Computed values

formula; space group; case; method; remark; result
cubic Sc2O3; Ia-3; vacancy of O next to a vacancy of O, in its lowest form at each charge; r²SCAN; "the supercell may bias an open shell's anisotropy; not checked against measurements"; "lowest principal value of the elastic dipole (positive if it expands the crystal) (charge -1, Fermi level at the valence band top) -0.2 eV; middle principal value of the elastic dipole (positive if it expands the crystal) (charge -1, Fermi level at the valence band top) 1.6 eV; highest principal value of the elastic dipole (positive if it expands the crystal) (charge -1, Fermi level at the valence band top) 4.5 eV"
bcc tantalum; -; Au–vacancy pair, lowest-energy structure on the migration pathway; r²SCAN; the same calculation in PBEsol missed its lab check; "lowest principal value of the elastic dipole (positive if it expands the crystal) -12.8 eV; middle principal value of the elastic dipole (positive if it expands the crystal) -12.8 eV; highest principal value of the elastic dipole (positive if it expands the crystal) -11.8 eV"